First-principles data

Formula; Symmetry; Case; Theory; Remark; Result
Ag14GaSn; Amm2; neutral Ag vacancy (site 2 of 7), 32-atom cell; r2SCAN; -; density of states within about 0.4 eV of the Fermi level 0.289 states/eV per atom
SnPbSTe; P1; iodine on the tellurium site (next to 2 Pb and 4 Sn), sublattice concentration 1/8; r2SCAN; doubtful: it includes the strain energy of another functional's geometry; substitution energy 0.31 eV
La-Y-Pd-Cu compound LaYPdCu; F-43m; lithium on the copper site, sublattice concentration 1/8; r2SCAN; -; "lattice constant a 7.178 Å; mean distance from the doped site to its 8 nearest neighbours 3.182 Å; change in volume per atom 0.806 %"
Sr-Ca-Ru-Ga compound Sr7CaRu4Ga4; R3m; -; r2SCAN+D3(BJ)-ATM; -; calculated band gap 0.00 eV